First-principles data

formula	space group	case	theory	remark	result
clean molybdenum (110) surface	-	ordered monolayer of the amine C18H39N (R-NH2 → RNH2*, R = octadecyl), packing density 4.77 molecules/nm², 1 per supercell	r2SCAN+rVV10 on rev-vdW-DF2 geometries	not checked against measurements	reaction energy per molecule (from the uncoated surface and the gas, negative if favourable) -2.55 eV; work function of the uncoated surface 4.76 eV
amorphous 2:2:1 indium-gallium-zinc oxide	-	In atom (bonded to 6 O at 2.13 to 2.24 Å), pristine, quenched model 3	DFT (r2SCAN)	such values missed their lab check, which had only other elements; a learned potential made the glass; the sign means little, as η is near 1	quadrupole coupling C_Q of ¹¹⁵In 129 MHz; field-gradient asymmetry η 0.90
SiO2 on Si0.75Ge0.25(110) strained to Si	-	Si dangling bond (backed by three Si, a centre of the Pb family) with added F near the interface, 0.8 Å into the Si0.75Ge0.25 from interface 2	hybrid DFT (HSE06)	one site in one model; the site was built around H, so may be tight; a lower structure may be missing; not checked against measurements	binding energy (positive if bound) relative to a free F atom (charge 0 before and after) 5.34 eV; binding energy (positive if bound) relative to a free F atom (Fermi level at the VBM of Si0.75Ge0.25) 5.34 eV; binding energy (positive if bound) relative to a free F atom (Fermi level at mid-gap of Si0.75Ge0.25) 5.34 eV; binding energy (positive if bound) relative to a free F atom (Fermi level at the CBM of Si0.75Ge0.25) 5.30 eV
1T'-TaTe2	C2/m	r2SCAN structure, axes b < c < a	LAK + Boltzmann transport with a constant relaxation time	the same calculation in r2SCAN missed its lab check on Hall coefficients for a constant mean free path; without dispersion, so weakly bound layers or chains may lie too far apart; so anisotropic that a polycrystal's value can lie far from the mean	ordinary weak-field Hall coefficient at 295 K (negative if electron-like) (averaged over directions) -2.70 ×10⁻¹⁰ m³/C
pristine W(110)	-	reaction Hf(NMe2)4 → C8H23HfN4* + H* (by C-H scission; Hf(NMe2)4 = tetrakis(dimethylamido)hafnium) at a full inhibitor layer of methanesulfonic acid (bound by MeSO3H → CH3SO3* + ½ H2; 6.1 per nm²), A = 1.48 nm² per cell	rev-vdW-DF2//r2SCAN+rVV10	not checked against measurements; an inhibitor lifts off the surface, over an unknown barrier; an unconfirmed saddle; includes a rearrangement of the surface; the inhibitors move aside, over an unknown barrier	transition-state energy (relative to the separated reactants) 0.60 eV; activation barrier (from the adsorbed state) 1.26 eV; shift of the transition-state energy by the inhibitor (inhibited less uninhibited surface, each at its best site) 3.64 eV
W on Ga's site with added H near the interface of amorphous HfO2 on amorphous InGa3Zn2O8	-	1.5 Å into the amorphous InGa3Zn2O8 from interface 1	hybrid DFT (HSE06)	one site in one model; includes a wider rearrangement of the stack; binding against interstitial H probably comes from the glass's unlike sites, not an attraction; not checked against measurements	binding energy (positive if bound) relative to interstitial H 4.9 Å into the amorphous InGa3Zn2O8 (Fermi level at mid-gap of amorphous InGa3Zn2O8) 0.74 eV
an isolated pair of neutral Br and Bi atoms	-	lowest electronic state found, spin-unrestricted	scalar-relativistic r2SCAN	-	expectation value of S² (2.4 Å apart) 2.01
amorphous InGaZnO4 of low density (5.24 g/cm³)	-	O atom (bonded to 1 In and 2 Ga; 2.90 Å from the defect) at interstitial H (charge +1; as a hydroxyl; nearest metals Zn at 2.4 Å, In at 2.6 Å, In at 2.9 Å, In at 3.1 Å and Ga at 3.2 Å)	HSE06 on r2SCAN geometries	such values missed their lab check; a learned potential made the glass	quadrupole coupling C_Q of ¹⁷O 3.10 MHz
clean monoclinic HfO2(-111) surface	-	surface Hf atom (bonded to 6 O, and to Cl of the adsorbate; 1.3 Å below the adsorbate-free surface's top heavy atom) beside intact adsorbed AlMe2Cl, adsorbate coverage of 0.76 per nm²	HSE06 ΔSCF on r2SCAN+rVV10 geometries	its lab check passed, but had no case like this; less sure for a transition metal in a compound	core-level Hf 4f7/2 binding-energy shift (relative to the substrate's own line) 0.15 eV
amorphous Ga-Zn-O with Ga:Zn = 2:1	-	Ga atom (bonded to 4 O at 1.80 to 1.93 Å) (the lower in coupling of 2 such), pristine, quenched model 2	r2SCAN with semicore states	such values missed their lab check; a learned potential made the glass; the sign means little, as η is near 1	quadrupole coupling C_Q of ⁷¹Ga -25.9 MHz
amorphous In-Ga-Zn oxide (In:Ga:Zn = 1:3:2)	-	Zn atom (neighbours O at 1.96, 2.04, 2.13, 2.19 and 2.29 Å; nearest metal Zn at 2.77 Å; 4.29 Å from the defect) at interstitial H (charge 0; as H on metal; nearest metals Zn at 1.7 Å, Ga at 2.8 Å, Ga at 2.8 Å, Zn at 3.0 Å and Zn at 3.1 Å)	DFT (r2SCAN)	a learned potential made the glass; the structure isn't a minimum in HSE06; the isotropic part lacks core polarization; this form is never the stable one in HSE06	isotropic ⁶⁷Zn hyperfine coupling -1.5 MHz; principal ⁶⁷Zn hyperfine value (smallest in size) 0.8 MHz; principal ⁶⁷Zn hyperfine value (middle in size) -2.3 MHz; principal ⁶⁷Zn hyperfine value (largest in size) -3.2 MHz
boron nitride	F-43m, No. 216	shear displacement of 1/6[11-2] across the (111) slip plane, glide set, εzz = +3% with z normal to the slip plane, energies as enthalpies at the resulting constant σzz	DFT (r2SCAN)	not checked against measurements	unstable stacking fault energy (relaxed only along the normal) 3412 mJ/m²; fraction of the slip at the energy's maximum (relaxed only along the normal) 0.5; greatest restoring stress (relaxed only along the normal) 75.85 GPa; fault energy after the whole slip (relaxed only along the normal) 110 mJ/m²